Calculated properties

1. Nb5Si2As (I4/mcm, No. 140), (310) facet: r2SCAN vacuum work function 3.96 eV